a single In adatom on bare Ge(100), with buckled dimers (p(2×2)), unreacted with the surface / HSE06+D3(BJ)//r²SCAN+rVV10 (remark: the same calculation in r2SCAN+rVV10 missed its lab check) / single-atom adsorption strength relative to the gas-phase atom (higher = more strongly bound): 2.43 eV
single Ta adatom on hydroxylated monoclinic HfO2(-111), with 2.3 terminal OH and 2.3 bridging OH per nm², not restricted to non-reactive adsorption / rev-vdW-DF2 (remark: the same calculation in r2SCAN+rVV10 missed its lab check; may include a change of the surface itself; it reacts with the surface, and a lower structure may well be missing) / single-atom adsorption strength relative to the gas-phase atom (higher = more strongly bound): 4.36 eV
a single Sb adatom on Pt(111), unreacted with the surface / GGA-PBEsol (remark: the same calculation in r2SCAN+rVV10 missed its lab check) / single-atom adsorption strength relative to the gas-phase atom (higher = more strongly bound): 5.14 eV
single W adatom on clean RuAl(110), no reaction with the surface / r²SCAN+rVV10 (remark: this method missed its lab check; the program warned about an electronic state; the slab's magnetism may be an artefact) / single-atom adsorption strength relative to the gas-phase atom (higher = more strongly bound): 6.25 eV
adsorbed Bi monomer on ML 1T-SnS$_{2}$, no reaction with the surface / r²SCAN+rVV10 (remark: this method missed its lab check; the intact adatom is only metastable) / single-atom adsorption strength relative to the gas-phase atom (higher = more strongly bound): 0.62 eV
single Pt adatom on bare rutile TiO2(110), no reaction with the surface / rev-vdW-DF2 (remark: the same calculation in r2SCAN+rVV10 missed its lab check; the program warned about an electronic state; depends on the slab's thickness) / single-atom adsorption strength relative to the gas-phase atom (higher = more strongly bound): 2.53 eV
single Fe adatom on W(110)-(2×1)-O with 0.5 ML of O in threefold hollow sites, not restricted to non-reactive adsorption / r²SCAN+rVV10 (remark: this method missed its lab check; it reacts with the surface, and a lower structure may well be missing) / single-atom adsorption strength relative to the gas-phase atom (higher = more strongly bound): 3.53 eV
single Nb adatom on clean TiC(100), no reaction with the surface / RPBE (remark: the same calculation in r2SCAN+rVV10 missed its lab check) / single-atom adsorption strength relative to the gas-phase atom (higher = more strongly bound): 4.27 eV
single Sn adatom on clean RuO$_{2}$(110), no reaction with the surface / r²SCAN+rVV10 (remark: this method missed its lab check; the slab's magnetism may be an artefact) / single-atom adsorption strength relative to the gas-phase atom (higher = more strongly bound): 4.24 eV